According to RPBE-D3//r²SCAN+rVV10, HI on amorphous SiO2 with 4.1 OH/nm² (coverage 0.69 per nm², intact) (remark: the same calculation in r2SCAN+rVV10 missed its lab check; one small patch, and a learned potential made the glass; the surface is metastable, as it has a lower form) has an adsorption energy E_ads (negative = exothermic) of -0.43 eV.
At the rev-vdW-DF2 level, Si(OEt)4 adsorbed on Mo(110), with half a layer of O in threefold hollows (2×1) (coverage 0.89 per nm², intact) (remark: not checked against measurements; at best metastable, as a reacted form is lower in r2SCAN+rVV10) shows an adsorption energy E_ads (negative = exothermic) of -1.40 eV.
At the vdW-DF2 level, TaF5 on clean Ru(0001) (coverage 0.99 per nm², intact) (remark: the same calculation in r2SCAN+rVV10 missed its lab check; counts from the monomer, though the vapour can be largely dimers) shows an adsorption energy E_ads (negative = exothermic) of -0.67 eV.
At the RPBE//rev-vdW-DF2 level, SiCl2I2 adsorbed on Ru/Si-terminated CsCl-type RuSi(110) (remark: the same calculation in rev-vdW-DF2 missed its lab check; some starts fell apart, so it may be short-lived) shows an E_ads (negative if bound) of 0.20 eV and an E_f (vs. HCl(g), SiH4(g), HI(g), H2(g)) of -2.30 eV.
According to rev-vdW-DF2//r²SCAN+rVV10, CF4/Cl/Si0.5Ge0.5(100)-(2×1) with 1 ML Cl, i.e. one Cl per surface dimer atom (coverage 0.82 per nm², intact) (remark: not checked against measurements; one random arrangement of the alloy) has an adsorption energy E_ads (negative = exothermic) of -0.11 eV.
According to ωB97M-V//r²SCAN+rVV10, the HBr adsorbate on an a-Si2N2O slab (areal densities in nm⁻²: NH2 = 1.7, OH = 3.4, NH = 3.4) (coverage 0.85 per nm², intact) (remark: not checked against measurements; one small patch, and a learned potential made the glass; the surface is metastable, as it has a lower form; at best metastable, as a reacted form is lower in r2SCAN+rVV10) has an adsorption energy E_ads (negative = exothermic) of -0.41 eV.
At the r²SCAN+rVV10 level, C2H6 adsorbed on β-Si3N4(0001) with 6.0 NH2 and 6.0 NH per nm² (coverage 0.67 per nm², intact) (remark: not checked against measurements) shows an adsorption energy E_ads (negative = exothermic) of -0.23 eV.
At the HSE06-D3//r²SCAN+rVV10 level, Hf(NEtMe)4 adsorbed on a free monolayer of MoS2 (coverage 0.72 per nm², intact) (remark: not checked against measurements) shows an adsorption energy E_ads (negative = exothermic) of -1.23 eV.